| Formula | Space group | System | Theory | Remark | Cell volume per atom [Å3/atom] |
|---|---|---|---|---|---|
| IrNi₅ | P-62m | -0.75% biaxial strain parallel to (0001) | DFT-r2SCAN | doubtful | 11.2 |